{"compound": "amorphous InGaZnO_x (In/Ga/Zn molar ratio 10/1/1)", "system": "In atom (bonded to 5 O; 2.71 Å from the defect) at interstitial H (charge -1; as a hydroxyl; nearest metals In at 2.6 Å, In at 2.7 Å, In at 2.7 Å, In at 2.8 Å and In at 2.9 Å)", "method": "LAK on r²SCAN geometries", "remark": "such values missed their lab check, which had only other elements; a learned potential made the glass; it may ionize in a larger cell; metals trap two of the electrons, and in HSE06 such forms are almost never as stable as charge +1", "¹¹⁵In quadrupolar coupling constant C_Q [MHz]": -321}
{"compound": "amorphous In-Ga-Zn oxide (In:Ga:Zn = 5:1:3)", "system": "In atom (bonded to 5 O and 2 H; to 5 O without the defect; 2.26 Å from the defect) at an O vacancy holding two H (charge 0; as two H on metals; the missing O was bonded to 3 In and 1 Ga; nearest metals Ga at 1.9 Å, In at 2.3 Å, In at 2.3 Å, In at 2.4 Å and In at 3.5 Å)", "method": "LAK on r²SCAN geometries", "remark": "such values missed their lab check, which had only other elements; a learned potential made the glass", "¹¹⁵In quadrupolar coupling constant C_Q [MHz]": -288}
{"compound": "a-In-Ga-O (cation ratio In:Ga = 1:1)", "system": "In atom (bonded to 5 O at 2.10 to 2.24 Å), defect-free, quenched sample 4", "method": "HSE06 on r²SCAN geometries", "remark": "such values missed their lab check, which had only other elements; a learned potential made the glass", "¹¹⁵In quadrupolar coupling constant C_Q [MHz]": 252}
{"compound": "melt-quenched amorphous InGaZnO4 (quench rate 270 K/ps)", "system": "In atom (with a share of the trapped electrons; neighbours O at 2.09, 2.22, 2.25 and 2.26 Å; nearest metal In at 2.68 Å; 2.05 Å from the defect) at an O vacancy (charge 0; the missing O was bonded to 3 In and 1 Ga; nearest metals In at 1.5 Å, In at 2.1 Å, In at 2.4 Å, Ga at 2.8 Å and In at 3.7 Å)", "method": "DFT-r2SCAN", "remark": "such values missed their lab check, which had only other elements; a learned potential made the glass", "¹¹⁵In quadrupolar coupling constant C_Q [MHz]": -395, "quadrupole asymmetry parameter η": 0.42}
{"compound": "amorphous In-Ga-Zn oxide (In:Ga:Zn = 3:1:1)", "system": "In atom (bonded to 5 O; 3.31 Å from the defect) at an O vacancy (charge 0; the missing O was bonded to 2 In and 1 Zn; nearest metals In at 1.7 Å, Zn at 1.8 Å, In at 1.9 Å, In at 3.3 Å and Zn at 3.3 Å)", "method": "DFT-r2SCAN", "remark": "such values missed their lab check, which had only other elements; a learned potential made the glass; it may ionize in a larger cell; includes a lasting rearrangement of the glass", "¹¹⁵In quadrupolar coupling constant C_Q [MHz]": 87, "quadrupole asymmetry parameter η": 0.79}
{"compound": "amorphous InGaZnO_x (In/Ga/Zn molar ratio 2/2/1)", "system": "In atom (bonded to 7 O; to 6 O without the defect; 2.89 Å from the defect) at interstitial H (charge -1; as a hydroxyl; nearest metals Ga at 2.7 Å, Zn at 2.7 Å, In at 2.9 Å, In at 2.9 Å and In at 3.1 Å)", "method": "DFT-r2SCAN", "remark": "such values missed their lab check, which had only other elements; a learned potential made the glass; metals trap two of the electrons, and in HSE06 such forms are almost never as stable as charge +1", "¹¹⁵In quadrupolar coupling constant C_Q [MHz]": -138, "quadrupole asymmetry parameter η": 0.26}
{"compound": "amorphous InGaZnO_x (In/Ga/Zn molar ratio 4/2/3)", "system": "In atom (bonded to 6 O; 2.90 Å from the defect) at interstitial H (charge -1; as a hydroxyl; nearest metals Ga at 2.4 Å, Zn at 2.6 Å, Zn at 2.8 Å, In at 2.9 Å and Ga at 3.0 Å)", "method": "LAK on r²SCAN geometries", "remark": "such values missed their lab check, which had only other elements; a learned potential made the glass; metals trap two of the electrons, and in HSE06 such forms are almost never as stable as charge +1", "¹¹⁵In quadrupolar coupling constant C_Q [MHz]": -159}
{"compound": "amorphous In-Ga-Zn oxide (In:Ga:Zn = 2:1:1)", "system": "In atom (bonded to 6 O; 3.44 Å from the defect) at interstitial H (charge +1; as a hydroxyl; nearest metals In at 2.4 Å, In at 2.5 Å, Ga at 2.6 Å, In at 2.8 Å and In at 3.0 Å)", "method": "DFT-r2SCAN", "remark": "such values missed their lab check, which had only other elements; a learned potential made the glass", "¹¹⁵In quadrupolar coupling constant C_Q [MHz]": 317, "quadrupole asymmetry parameter η": 0.54}